{"formula": "GaSb(100) on an InP(100) substrate, coincidence cell 2", "xc": "r2SCAN+rVV10 with HSE06 band edges", "valence offset (film less substrate) [eV]": 1.04}
{"formula": "Ca3PN(110) on a cubic ZnS(110) substrate", "xc": "r2SCAN+rVV10 with HSE06 band edges", "valence offset (film less substrate) [eV]": 2.02, "conduction offset (film less substrate) [eV]": 0.23}
{"formula": "Nb2O5(111) on a Sr3SiO(010) substrate", "xc": "r2SCAN+rVV10 with HSE06 band edges", "valence offset (film less substrate) [eV]": -3.79, "conduction offset (film less substrate) [eV]": -0.37}
{"formula": "Al(001) on PdCoO2(01−12) (delafossite structure)", "xc": "r2SCAN+rVV10", "spacing [Å]": 1.48}
{"formula": "hexagonal Si3N4(0001) covered by NiSi2(111)", "xc": "r2SCAN+rVV10", "remark": "this method failed a lab check: work of separation", "work of separation [J/m²]": 3.01}
{"formula": "InSb/In0.5Al0.125Ga0.375Sb on In0.875Ga0.125Sb(001)", "xc": "HSE06 with spin–orbit coupling", "electron barrier from the first layer into the second [eV]": 0.021, "hole barrier from the first layer into the second [eV]": -0.011, "theoretical first layer's gap [eV]": 0.103, "theoretical second layer's gap [eV]": 0.112}
{"formula": "interface between amorphous Al0.5Pr0.5O1.29N0.14 and 4H-SiC", "xc": "r2SCAN with hybrid band edges", "remark": "a learned potential made the glass; this method failed a lab check: barrier for electrons; 4f levels left out", "electron barrier [eV]": 0.774}
{"formula": "InAs/Al0.625Ga0.375As0.25Sb0.75 heterojunction (substrate: InAs0.6875P0.3125(001))", "xc": "HSE06 with spin–orbit coupling", "electron barrier from the first layer into the second [eV]": 1.336, "hole barrier from the first layer into the second [eV]": -0.220, "theoretical first layer's gap [eV]": 0.310, "theoretical second layer's gap [eV]": 1.426}
{"formula": "Ca4Sb2O(001) on a Xe(100) substrate", "xc": "r2SCAN+rVV10 with HSE06 band edges", "valence offset (film less substrate) [eV]": 4.02, "conduction offset (film less substrate) [eV]": -1.58}
{"formula": "Rh on top of 4H-SiC(000-1)", "xc": "r2SCAN with HSE06 band edges", "remark": "this method failed its lab check", "electron barrier [eV]": 1.21, "hole barrier [eV]": 1.92}
{"formula": "La2GeI2(0001) covered by CdO(100)", "xc": "r2SCAN+rVV10", "work of separation [J/m²]": 0.34, "shortest distance across [Å]": 3.34, "interface dipole [eV]": 0.15}
{"formula": "Au(111) on a CaO(100) substrate", "xc": "r2SCAN+rVV10 with HSE06 band edges", "remark": "this method failed a lab check: a barrier's change between two metals on one substrate", "electron barrier [eV]": 3.86, "hole barrier [eV]": 1.45}